Calculated properties

transition-state theory on optB88-vdW//r2SCAN+rVV10 gives the reaction O-H* + Mo(NtBu)2(NMe2)2 → O-Mo(NtBu)(NHtBu)(NMe2)2* (Mo(NtBu)2(NMe2)2 = bis(tert-butylimido)bis(dimethylamido)molybdenum) on methylated a-SiO2 representing SiOCH, with surface densities of 2.8 nm⁻² for Si-CH3 and 1.4 nm⁻² for OH (1.45 nm² cell, gas at 10 Pa) (remark: r2SCAN+rVV10 missed its lab check on sticking probabilities; one patch of a glass that a learned potential made; the product can fall back, so it assumes a further step that takes 1 s; the slab may have a lower form; with estimated vibrations) a log10 of the net rate per site in s⁻¹, ignoring competing reactions (150 °C) of 1.2, a log10 of the net rate per site in s⁻¹, ignoring competing reactions (250 °C) of -2.3, a log10 of the net rate per site in s⁻¹, ignoring competing reactions (350 °C) of -4.8 and a log10 of the net rate per site in s⁻¹, ignoring competing reactions (450 °C) of -6.5.

transition-state theory on HSE06-D3(BJ)//r2SCAN+rVV10 gives the reaction [C2H3O2]* + AlMe3 → Me* + [C2H3O2]AlMe2* (AlMe3 = trimethylaluminium) at a full inhibitor layer of acetic acid (bound by AcOH + OH* → C2H3O2* + H2O; 5.4 per nm²), less one molecule per cell, on amorphous Al2O3 with 7.2 OH/nm² (1.11 nm² cell, gas at 10 Pa) (remark: not checked against measurements; a chelated product may be lower; one patch of a glass that a learned potential made; other bonds change too; the product can fall back, so it assumes a further step that takes 1 s; the reference layer relaxed to a lower form; the slab has a lower form; with estimated vibrations) a log10 of the net rate per site in s⁻¹, ignoring competing reactions (150 °C) of -13.9, a log10 of the net rate per site in s⁻¹, ignoring competing reactions (250 °C) of -12.4 and a log10 of the net rate per site in s⁻¹, ignoring competing reactions (350 °C) of -12.9.

transition-state theory on optB88-vdW//r2SCAN+rVV10 gives the reaction O-H* + Ru(tmm)(CO)3 → O-Ru(CO)3(tmm·H)* (Ru(tmm)(CO)3 = tricarbonyl(trimethylenemethane)ruthenium) on β-Si3N4(0001) with 6.0 OH/nm² and 6.0 NH/nm² (1.50 nm² cell, gas at 10 Pa) (remark: r2SCAN+rVV10 missed its lab check on sticking probabilities; a lower path may exist; the product can fall back, so it assumes a further step that takes 1 s; the slab has a lower form) a log10 of the net rate per site in s⁻¹, ignoring competing reactions (150 °C) of -8.6, a log10 of the net rate per site in s⁻¹, ignoring competing reactions (250 °C) of -8.3, a log10 of the net rate per site in s⁻¹, ignoring competing reactions (350 °C) of -9.2 and a log10 of the net rate per site in s⁻¹, ignoring competing reactions (450 °C) of -9.9.

transition-state theory on optB88-vdW//r2SCAN+rVV10 gives the reaction [C2H6N]* + MoCp2H2 → H* + [C2H6N]MoH(C5H5)2 (MoCp2H2 = bis(cyclopentadienyl)dihydridomolybdenum) at a full inhibitor layer of bis(dimethylamino)dimethylsilane (bound by SiMe2(NMe2)2 → SiC4H12N* + C2H6N*; 1.1 per nm²) on clean TiN(100) surface (1.78 nm² cell, gas at 10 Pa) (remark: not checked against measurements; from a constrained structure, not a true saddle; its electronic state is in doubt; the true top may be higher; with estimated vibrations) a log10 of the net rate per site in s⁻¹, ignoring competing reactions (150 °C) of -25.3, a log10 of the net rate per site in s⁻¹, ignoring competing reactions (250 °C) of -20.7 and a log10 of the net rate per site in s⁻¹, ignoring competing reactions (350 °C) of -17.5.

transition-state theory on rev-vdW-DF2//r2SCAN+rVV10 predicts that the reaction O-H* + ZrCl4 → O-ZrCl3* + HCl on amorphous HfO2 with 6.7 OH/nm² (1.19 nm² cell, gas at 10 Pa) (remark: this method missed its lab check on sticking probabilities; includes a surface proton's move; one patch of a glass that a learned potential made; with estimated vibrations) has a log10 of the net rate per site in s⁻¹, ignoring competing reactions (150 °C) of 3.2, a log10 of the net rate per site in s⁻¹, ignoring competing reactions (250 °C) of 4.1, a log10 of the net rate per site in s⁻¹, ignoring competing reactions (350 °C) of 4.1 and a log10 of the net rate per site in s⁻¹, ignoring competing reactions (450 °C) of 4.1.

transition-state theory on rev-vdW-DF2//r2SCAN+rVV10 predicts that the reaction [S]* + HfCp(NMe2)3 → NMe2* + [S]Hf(C5H5)(NMe2)2* (HfCp(NMe2)3 = (cyclopentadienyl)tris(dimethylamido)hafnium) at a full inhibitor layer of benzenethiol (bound by PhSH → C6H5* + S* + ½ H2; 2.0 per nm²) on clean W(110) (1.48 nm² cell, gas at 10 Pa) (remark: not checked against measurements; from a constrained structure, not a true saddle; the product can fall back, so it assumes a further step that takes 1 s; with estimated vibrations) has a log10 of the net rate per site in s⁻¹, ignoring competing reactions (150 °C) of -21.1, a log10 of the net rate per site in s⁻¹, ignoring competing reactions (250 °C) of -18.7 and a log10 of the net rate per site in s⁻¹, ignoring competing reactions (350 °C) of -18.7.

transition-state theory on r2SCAN+rVV10 gives the reaction HfCp(NMe2)3 → Hf(C5H5)(NMe2)2* + NMe2* (HfCp(NMe2)3 = (cyclopentadienyl)tris(dimethylamido)hafnium) at a full inhibitor layer of 2,2,6,6-tetramethyl-3,5-heptanedione (enol) (bound by Hthd → C11H19O2* + ½ H2; 1.9 per nm²) on bare Ru(0001) (1.57 nm² cell, gas at 10 Pa) (remark: not checked against measurements; from a constrained structure, not a true saddle; the final products' energy is unknown; the inhibitors move aside, over an unknown barrier; with estimated vibrations) a log10 of the net rate per site in s⁻¹, ignoring competing reactions (150 °C) of -51.0, a log10 of the net rate per site in s⁻¹, ignoring competing reactions (250 °C) of -42.6 and a log10 of the net rate per site in s⁻¹, ignoring competing reactions (350 °C) of -36.9.

transition-state theory on r2SCAN+rVV10 gives the reaction [C6H6N]* + Hf(OtBu)4 → OtBu* + [C6H6N]Hf(OtBu)3 (Hf(OtBu)4 = tetrakis(tert-butoxo)hafnium) at a full inhibitor layer of aniline (bound by aniline → C6H6N* + ½ H2; 5.4 per nm²) on clean Cu(111) (1.48 nm² cell, gas at 10 Pa) (remark: not checked against measurements; a surface atom is drawn up, over an unknown barrier; an inhibitor lifts off the surface, over an unknown barrier; an unconfirmed saddle; with estimated vibrations) a log10 of the net rate per site in s⁻¹, ignoring competing reactions (150 °C) of -30.4, a log10 of the net rate per site in s⁻¹, ignoring competing reactions (250 °C) of -24.4 and a log10 of the net rate per site in s⁻¹, ignoring competing reactions (350 °C) of -20.7.